Task: estimate the r²SCAN result for the (110) monoclinic CoCr₂Te₄ surface (No. 12) (11.2 Å thick film).
Answer: surface energy 0.62 J/m²

Task: estimate the HISS result for the (110) tetragonal IrNi₃ surface (No. 123) (9.2 Å thick film) (remark: doubtful: it includes the strain energy of another functional's geometry).
Answer: surface energy 1.00 J/m²

Task: estimate the vdW-DF2 result for the (010) surface of Na4GaI5 (C2/m) (9.1 Å film) (remark: doubtful: it includes the strain energy of another functional's geometry).
Answer: surface energy 0.28 J/m²

Task: estimate the HSE06 result for the (101) tetragonal SrGaAlSe₄ surface (No. 125) (9.6 Å thick film).
Answer: surface energy 0.56 J/m²

Task: estimate the SevenNet-l3i5 (machine-learned potential) result for the (11-20) trigonal In₂Al₂N₃P surface (No. 156) (5.1 Å thick film).
Answer: surface energy 0.73 J/m²

Task: estimate the PBEsol result for the (100) tetragonal YCo₂Si₂ surface (No. 139) (5.7 Å thick film).
Answer: surface energy 2.40 J/m²

Task: estimate the HSE12 result for the (11-20) surface of CdHg3Se2Te2 (R3m) (4.5 Å film) (remark: doubtful: it includes the strain energy of another functional's geometry).
Answer: surface energy 0.12 J/m²

Q: What does HSE06 give for the (100) tetragonal SrLa₄Se₅ surface (No. 139) (8.5 Å thick film) (remark: doubtful: it includes the strain energy of another functional's geometry)?
A: The surface energy is 0.88 J/m².

Q: What does HSE06 give for the (110) surface of Ag3Cu7 (P4/mmm) (4.0 Å film) (remark: doubtful: it includes the strain energy of another functional's geometry)?
A: The surface energy is 1.09 J/m².

Q: What does r²SCAN give for the (0001) rhombohedral Fe₃Ni surface (No. 166) (4.8 Å thick film)?
A: The surface energy is 2.67 J/m².

Task: estimate the PBEsol result for the (001) tetragonal Li₂AuSn₂ surface (No. 141) (19.6 Å thick film).
Answer: surface energy 0.99 J/m²

Q: What does r²SCAN give for the (10-10) hexagonal Sc₂As surface (No. 189) (6.3 Å thick film)?
A: The surface energy is 1.15 J/m².